According to HISS, the (O_i–In_Si) defect complex in Si (net spin 1 μB at charge 0 and 0 μB at charge -1) (remark: the pair isn't bound at some charges) has a mass-weighted displacement ΔQ between the charge states (0/-1) of 4.11 amu^½ Å and a largest displacement of an atom between the charge states (0/-1) of 0.78 Å. At the r2SCAN level, the (V_O–Na_Zn) defect complex in ZnO (net spin 1 μB at charge 0 and 0 μB at charge -1) (remark: one charge is never the lowest (negative U)) shows a mass-weighted displacement ΔQ between the charge states (0/-1) of 5.47 amu^½ Å and a largest displacement of an atom between the charge states (0/-1) of 0.40 Å. According to HISS, the (V_C–Sc_Si) defect complex in 4H-SiC [P63mc] (on the hexagonal site of C and the quasi-cubic site of Si, net spin 0 μB at charge +1 and 1 μB at charge 0) has a mass-weighted displacement ΔQ between the charge states (+1/0) of 1.45 amu^½ Å and a largest displacement of an atom between the charge states (+1/0) of 0.13 Å. At the HSE06 level, the (V_Al–Mg_Al) defect complex in AlN (net spin 2 μB at charge 0 and 3 μB at charge -1) (remark: the spin is unsure; may be a broken-symmetry spin state) shows a mass-weighted displacement ΔQ between the charge states (0/-1) of 0.93 amu^½ Å and a largest displacement of an atom between the charge states (0/-1) of 0.09 Å. According to HSE06, C on O's site next to interstitial H in α-Al2O3 [R-3c] (net spin 0 μB at charge +3 and 1 μB at charge +2, in a metastable form at charge +2) (remark: it has rearranged away from the named sites; one charge is never the lowest (negative U)) has a mass-weighted displacement ΔQ between the charge states (+3/+2) of 3.50 amu^½ Å and a largest displacement of an atom between the charge states (+3/+2) of 0.66 Å. At the r2SCAN level, the (Mg_Si–Hf_Si) defect complex in beta-Si3N4 [P63/m] (net spin 1 μB at charge -1 and 0 μB at charge -2) shows a mass-weighted displacement ΔQ between the charge states (-1/-2) of 1.39 amu^½ Å and a largest displacement of an atom between the charge states (-1/-2) of 0.11 Å. According to HSE06, the (V_As–S_As) defect complex in GaAs (net spin 0 μB at charge +2 and 1 μB at charge +1) (remark: one charge is never the lowest (negative U); the pair isn't bound at some charges) has a mass-weighted displacement ΔQ between the charge states (+2/+1) of 8.86 amu^½ Å and a largest displacement of an atom between the charge states (+2/+1) of 0.79 Å. According to DD-r2SCAN, the (V_Hf–W_Hf) defect complex in monoclinic HfO2 [P21/c] (net spin 2 μB at charge +2 and 1 μB at charge +1) (remark: the same atoms are lower as another defect; the pair isn't bound at some charges) has a mass-weighted displacement ΔQ between the charge states (+2/+1) of 3.73 amu^½ Å and a largest displacement of an atom between the charge states (+2/+1) of 0.27 Å. At the HSE06 level, the (V_In–Si_Ga) defect complex in ZnGaInO4 [P2/m] (with its cations ordered, on the In site with 6 O neighbours at a mean 2.19 Å, net spin 1 μB at charge -1 and 0 μB at charge -2) shows a mass-weighted displacement ΔQ between the charge states (-1/-2) of 3.07 amu^½ Å and a largest displacement of an atom between the charge states (-1/-2) of 0.19 Å. At the HSE06 level, the B_i defect in alpha-quartz SiO2 (net spin 0 μB at charge +1 and 1 μB at charge 0, in a metastable form at charge 0) (remark: one charge is never the lowest (negative U)) shows a mass-weighted displacement ΔQ between the charge states (+1/0) of 5.16 amu^½ Å and a largest displacement of an atom between the charge states (+1/0) of 0.40 Å. At the HSE06 level, the Co_Ti defect in anatase (TiO2) (net spin 3 μB at charge +2 and 2 μB at charge +1, in a metastable form at charge +2) (remark: the same atoms are lower as another defect) shows a mass-weighted displacement ΔQ between the charge states (+2/+1) of 2.30 amu^½ Å and a largest displacement of an atom between the charge states (+2/+1) of 0.19 Å. At the HSE06 level, the Cu_Ti defect in antiferrodistortive TiSrO3 (net spin 2 μB at charge -1 and 1 μB at charge -2) (remark: depends on the cell's size; may include a distortion of the host itself) shows a mass-weighted displacement ΔQ between the charge states (-1/-2) of 2.46 amu^½ Å and a largest displacement of an atom between the charge states (-1/-2) of 0.18 Å. According to r2SCAN, the (V_O–Sc_Hf) defect complex in ordered Hf0.5Zr0.5O2 [Pc] (on the O site with 2 Hf + 1 Zr neighbours at a mean 2.11 Å, net spin 1 μB at charge 0 and 0 μB at charge -1, in a metastable form at charge -1) has a mass-weighted displacement ΔQ between the charge states (0/-1) of 2.17 amu^½ Å and a largest displacement of an atom between the charge states (0/-1) of 0.11 Å. At the r2SCAN level, the (V_Ga–N_O) defect complex in monoclinic Ga2O3 (on the Ga site with 4 O neighbours at a mean 1.84 Å and the O site with 3 Ga neighbours at a mean 1.87 Å, net spin 1 μB at charge -1 and 0 μB at charge -2, in a metastable form at charge -1) (remark: one charge is never the lowest (negative U)) shows a mass-weighted displacement ΔQ between the charge states (-1/-2) of 3.39 amu^½ Å and a largest displacement of an atom between the charge states (-1/-2) of 0.26 Å. According to DD-r2SCAN, Ni on Sn's site in rutile SnO2 [P42/mnm] (net spin 0 μB at charge 0 and 1 μB at charge -1, in a metastable form at charge -1) (remark: a lower electronic state was found) has a mass-weighted displacement ΔQ between the charge states (0/-1) of 1.58 amu^½ Å and a largest displacement of an atom between the charge states (0/-1) of 0.12 Å.